Simulation summary

When the gas-phase reaction WCp2H2 + HF → WCpH2F + CpH is calculated with PBE0-D3(BJ) (remark: not checked against measurements; the barrier from the reactants' complex may be much higher), the activation enthalpy at 298 K (one step, from separated reactants) is 144.9 kJ/mol and the activation entropy at 298 K and 1 bar (one step, from separated reactants) is -134 J/(mol K).
When the gas-phase reaction La(OMe)3 → LaH(OMe)2 + HCHO is calculated with ωB97M(2)//PBE0-D3(BJ) (remark: not checked against measurements; the saddle lies below the separated products; a lower saddle may have been missed), the activation enthalpy at 298 K (one step) is 194.0 kJ/mol.
When the gas-phase insertion VOCl3 + SiH2 → VO(SiH2Cl)Cl2 is calculated with PBE0-D3(BJ)//ωB97X-D3(BJ) (remark: the same calculation in ωB97M-V missed its lab check on activation energies), the activation enthalpy at 298 K (from separated reactants, singlet path) is -39.9 kJ/mol.
When the gas-phase reaction B(OiPr)3 + HF → BF(OiPr)2 + iPrOH is calculated with ωB97M(2)//PBE0-D3(BJ) (remark: not checked against measurements; the barrier from the reactants' complex may be much higher), the activation enthalpy at 298 K (one step, from separated reactants) is 68.5 kJ/mol.
We ran ωB97M(2)//PBE0-D3(BJ) on the gas-phase reaction Zr(NMe2)3(NiPr2) → Zr(NHiPr)(NMe2)3 + propene (remark: not checked against measurements) and found that its activation enthalpy at 298 K (one step) is 277.4 kJ/mol.
When the gas-phase reaction SiF3CH3 → CH3F + SiF2 is calculated with ωB97M-V//PBE0-D3(BJ) (remark: this method missed its lab check on main-group barriers), the activation enthalpy at 298 K (one step) is 500.9 kJ/mol.
When the gas-phase reaction Ti(CH3CH(CH3)O)4 → Ti(CH3CH(CH2)O)(CH3CH(CH3)O)2 + CH3CH(CH3)OH is calculated with r2SCAN-D4//PBE0-D3(BJ) (remark: the same calculation in ωB97M-V missed its lab check on main-group barriers; the saddle lies below the separated products), the activation enthalpy at 298 K (one step) is 191.4 kJ/mol.
We ran PW6B95-D3(BJ)//ωB97X-D3(BJ) on the gas-phase oxidative addition Ru(C2H5)Cp(CO) + H2O → RuH(C2H5)Cp(OH)(CO) (remark: the same calculation in ωB97M-V missed its lab check on activation energies) and found that its activation enthalpy at 298 K (from separated reactants, singlet path) is 105.7 kJ/mol.